Calculated properties

Si28B6P4O75 model of BPSG with three B and two P for every 14 Si, one triplet O2 molecule, at one cell's bottleneck, in a ring of 7 Si, 1 B, 3 P and 11 O atoms, centred 2.42 Å from the nearest atom of the undisturbed glass, closest contact O to O 2.57 Å / r2SCAN+rVV10 (remark: not checked against measurements; the glass is a bond-switching model; the search can miss sites where the gas takes an electron or reacts) / barrier to permeation (highest point of the easiest path through the glass, relative to the free gas): 0.28 eV / barrier to diffusion (highest point of the easiest path through the glass, relative to the lowest site): 0.59 eV / zero-point correction to the barrier to permeation: 0.04 eV
organosilica glass (SiCOH) with equimolar CH3 and Si (model composition Si22C22O33H66), one HF molecule, at one cell's bottleneck, centred 1.59 Å from the nearest atom of the undisturbed glass, closest contact H to H 1.98 Å / rev-vdW-DF2 on r2SCAN+rVV10 geometries (remark: not checked against measurements; the glass is a bond-switching model) / barrier to permeation (highest point of the easiest path through the glass, relative to the free gas): 0.07 eV / barrier to diffusion (highest point of the easiest path through the glass, relative to the lowest site): 0.53 eV
a-C:H with 36 at.% H (modeled as C96H54), one Kr atom, at one cell's bottleneck, in a ring of 24 C atoms, centred 1.75 Å from the nearest atom of the undisturbed glass, closest contact Kr to H 2.17 Å / r2SCAN+rVV10 (remark: not checked against measurements; the glass is a bond-switching model) / barrier to permeation (highest point of the easiest path through the glass, relative to the free gas): 2.22 eV / barrier to diffusion (highest point of the easiest path through the glass, relative to the lowest site): 2.52 eV / zero-point correction to the barrier to permeation: 0.02 eV
porous organosilica glass (SiCOH) with Me/Si = 2/3 (simulation cell: Si27C18O45H54), one H2 molecule, at one cell's bottleneck, centred 2.56 Å from the nearest atom of the undisturbed glass, closest contact H to H 2.64 Å / r2SCAN+rVV10 (remark: not checked against measurements; the glass is a bond-switching model) / barrier to permeation (highest point of the easiest path through the glass, relative to the free gas): -0.06 eV / barrier to diffusion (highest point of the easiest path through the glass, relative to the lowest site): 0.03 eV / zero-point correction to the barrier to permeation: 0.04 eV
amorphous SiO2 structure of typical density obtained via bond-switching moves, one H2O molecule, at one cell's bottleneck, in a ring of 7 Si and 7 O atoms, centred 2.37 Å from the nearest atom of the undisturbed glass, closest contact H to O 1.72 Å / rev-vdW-DF2 on r2SCAN+rVV10 geometries (remark: not checked against measurements; the glass is a bond-switching model) / barrier to permeation (highest point of the easiest path through the glass, relative to the free gas): 0.22 eV / barrier to diffusion (highest point of the easiest path through the glass, relative to the lowest site): 0.70 eV
amorphous Si4O5N2, one N2 molecule, at one cell's bottleneck, in a ring of 6 Si, 3 N and 3 O atoms, centred 2.06 Å from the nearest atom of the undisturbed glass, closest contact N to N 2.38 Å / r2SCAN on r2SCAN+rVV10 geometries (remark: not checked against measurements; a learned potential made the glass) / barrier to permeation (highest point of the easiest path through the glass, relative to the free gas): 2.96 eV / barrier to diffusion (highest point of the easiest path through the glass, relative to the lowest site): 2.76 eV
organosilicate glass (SiCOH) with one methyl group to three Si (modelled as Si30C10O55H30), one NH3 molecule, at one cell's bottleneck, centred 1.25 Å from the nearest atom of the undisturbed glass, closest contact H to O 2.10 Å / r2SCAN on r2SCAN+rVV10 geometries (remark: not checked against measurements; the glass is a bond-switching model; a lower path may be missing) / barrier to permeation (highest point of the easiest path through the glass, relative to the free gas): 0.52 eV / barrier to diffusion (highest point of the easiest path through the glass, relative to the lowest site): 0.77 eV
H-free a-SiO_xC_y with 9 at.% C (cell composition Si42C10O64), one N2 molecule, at one cell's bottleneck, in a ring of 12 Si, 1 C and 11 O atoms, centred 2.82 Å from the nearest atom of the undisturbed glass, closest contact N to O 2.90 Å / r2SCAN on r2SCAN+rVV10 geometries (remark: not checked against measurements; the glass is a bond-switching model; for the intact gas, which may also react with the glass; the top is approximate, as no saddle converged) / barrier to permeation (highest point of the easiest path through the glass, relative to the free gas): 0.09 eV / barrier to diffusion (highest point of the easiest path through the glass, relative to the lowest site): 0.16 eV
Ta2O5 in non-crystalline form, one He atom, at one cell's bottleneck, in a ring of 5 Ta and 5 O atoms, centred 1.84 Å from the nearest atom of the undisturbed glass, closest contact He to O 2.37 Å / r2SCAN on r2SCAN+rVV10 geometries (remark: not checked against measurements; a learned potential made the glass) / barrier to permeation (highest point of the easiest path through the glass, relative to the free gas): 0.36 eV / barrier to diffusion (highest point of the easiest path through the glass, relative to the lowest site): 0.34 eV
amorphous sp² network of BN, one N2 molecule, at one cell's bottleneck, in a ring of 9 B and 9 N atoms, centred 2.13 Å from the nearest atom of the undisturbed glass, closest contact N to N 2.48 Å / PBE0-D3(BJ) on r2SCAN+rVV10 geometries (remark: not checked against measurements; the glass is a bond-switching model; for the intact gas, which may also react with the glass) / barrier to permeation (highest point of the easiest path through the glass, relative to the free gas): 1.19 eV / barrier to diffusion (highest point of the easiest path through the glass, relative to the lowest site): 1.26 eV
a-SiC:H with 42 at.% H (modeled as Si40C44H60), one HCl molecule, at one cell's bottleneck, in a ring of 9 Si and 9 C atoms, centred 1.59 Å from the nearest atom of the undisturbed glass, closest contact H to H 1.17 Å / r2SCAN on r2SCAN+rVV10 geometries (remark: not checked against measurements; the glass is a bond-switching model; for the intact gas, which may also react with the glass; a lower path may be missing) / barrier to permeation (highest point of the easiest path through the glass, relative to the free gas): 2.95 eV / barrier to diffusion (highest point of the easiest path through the glass, relative to the lowest site): 2.82 eV
HfO2 in non-crystalline form, one N2 molecule, at one cell's bottleneck, centred 1.59 Å from the nearest atom of the undisturbed glass, closest contact N to Hf 2.22 Å / r2SCAN on r2SCAN+rVV10 geometries (remark: not checked against measurements; a learned potential made the glass; bonds of the glass change; for the intact gas, which may also react with the glass; the gas only turns or shifts at the saddle; a lower path may be missing) / barrier to permeation (highest point of the easiest path through the glass, relative to the free gas): 5.08 eV / barrier to diffusion (highest point of the easiest path through the glass, relative to the lowest site): 3.49 eV